Computed values

HSE06 hybrid DFT gives Si_{La}-H_{i} in hexagonal La2O3 (P-3m1, trigonal) (charge +1, spin 1/2, about C1 symmetry, nucleus: La with 7 O at 2.34 to 2.80 Å, 3.85 Å from the atom with the most spin) (remark: hardly checked against measurements for such a metal; this charge is never the stable one; probably depends on the cell's size; the orbital term is left out, and may be large; the isotropic part lacks core polarization) an isotropic ¹³⁹La hyperfine coupling a of 23.9 MHz and an axial ¹³⁹La hyperfine coupling b (A∥ = a + 2b) of -0.37 MHz.